DFT results

[r²SCAN on HSE06 geometries] AlN, chromium on the aluminum site (CrAl), charge -2, spin 5/2, about C3v symmetry, nucleus: N with 4 Al at 1.88 to 1.90 Å, 3.22 Å from the atom with the most spin: quadrupole coupling eQVzz/h of ¹⁴N = -0.12 MHz, net spin on the atom (in its Voronoi cell) = 0.021 electrons